formula, symmetry, method, unscreened plasma frequency [eV], root mean square (RMS) electron velocity on the Fermi surface [×10⁵ m/s], ρ0 × λ [×10⁻¹⁶ Ω m²], smallest intraband plasma frequency [eV], maximum plasma frequency [eV], electrical resistivity times electron mean free path (ρ·λ) for transport along the best axis [×10⁻¹⁶ Ω m²]
CaIrGe, Pnma, r²SCAN, 3.55, 4.43, 18.0, 2.48, 4.33, 12.5